{"compound": "TiRe₃S₆Te₂", "space_group": "P3m1", "method": "BEEF-vdW", "average DOS within approximately ±0.4 eV of the Fermi level [states/eV per atom]": 0.704, "largest local magnetic moment (spin contribution) [μB]": 0.000}